DFT results

Q: What does DFT-PBE give for LiCuIn2Se4 [I-4]?
A: The volume is 26 Å³/atom.

Q: What does DFT-PBE give for E-phase TiNiSi?
A: The density of states within about 0.4 eV of the Fermi level is 0.529 states/eV per atom.

Q: What does GFN1-xTB (tight binding) give for Ru₉Rh [No. 187] ((0001) biaxial strain, ε = -3%)?
A: The volume is 13 Å³/atom.

Q: What does r2SCAN+rVV10 give for L12 TaCo₃ ((111) biaxial strain, ε = +3%)?
A: The calculated band gap is 0.0 eV.

Task: estimate the SCAN result for Hf2NbTi3C6 [C2/m] (remark: doubtful: it includes the strain energy of another functional's geometry).
Answer: formation energy -1.0 eV/atom

Q: What does SevenNet-0 (machine-learned potential) give for Zn₂SeTe [No. 160] (uniaxial [0001] strain of +3%)?
A: The energy relative to the unstrained cell is 4.622 meV/atom and the uniaxial stress, positive in tension is 1.878 GPa.

Task: estimate the DFT-PBEsol result for AgCu₇O₄ [No. 12] (+4.5% biaxial strain parallel to (001), zero out-of-plane strain) (remark: doubtful).
Answer: hole mass (harmonic mean over directions) 0.767 m_e

Task: estimate the DFT (LDA) result for GaAlSb₂ [No. 156].
Answer: formation energy -0.1 eV/atom

Q: What does DFT (r2SCAN) give for Pt₂O [No. 164] (remark: doubtful)?
A: The density of states within about 0.2 eV of the Fermi level is 0.083 states/eV per atom.

Task: estimate the DFT-PBEsol result for beta-magnesium pyrophosphate ((001) biaxial strain, ε = -0.8%) (remark: doubtful).
Answer: hole mass (harmonic mean over directions) 2.181 m_e

Task: estimate the PET-OMat-S (machine-learned potential) result for TaNbC₂ [No. 51].
Answer: bulk modulus 228 GPa

Task: estimate the DFT (LDA) result for IrCo₂ [No. 164] (uniaxial [0001] strain of -2.4%) (remark: not the ground state).
Answer: net magnetic moment 0.9 μB/atom

Task: estimate the HSE06@PBE result for HfZrO4 [Pban].
Answer: calculated band gap 6.3 eV

Q: What does DFT-PBEsol give for L12 MgAg₃ (+1.5% biaxial strain parallel to (001), zero out-of-plane strain)?
A: The density of states within about 0.2 eV of the Fermi level is 0.289 states/eV per atom, the mean Fermi velocity is 12.51 10⁵ m/s, the energy relative to the unstrained cell is 4.836 meV/atom and the mean in-plane stress, positive in tension is 2.907 GPa.

Q: What does SevenNet-0 (machine-learned potential) give for CoNiSi₄ [No. 123] (-4.5% biaxial strain parallel to (001), zero out-of-plane strain)?
A: The energy relative to the unstrained cell is 55.87 meV/atom and the mean in-plane stress, positive in tension is -16.98 GPa.

Q: What does revTPSS give for Sn₆C₅Ge [No. 8] (remark: doubtful: it includes the strain energy of another functional's geometry)?
A: The formation energy is 0.7 eV/atom.